Calculated properties

crystal & system & theory & remark & initial-state oxygen 1s core-electron binding energy minus its mean value in the film without defects [eV] & initial-state ΔBE(O 1s) vs. the same atom without the defect [eV] \\
\hline
InGaZnO$_{4}$ (amorphous, quench rate = 3 K/ps) & O atom (bonded to 1 In and 2 Ga; 3.23 Å from the defect) at interstitial H (charge +1; as a hydroxyl; nearest metals Ga at 2.5 Å, Zn at 2.7 Å, Zn at 2.7 Å, In at 2.8 Å and Zn at 2.8 Å) & r2SCAN & not checked against measurements; a learned potential made the glass; without the cell's charged background, about 0.2 eV higher per unit of positive charge; with the core hole its sign may differ & -0.18 & 0.17 \\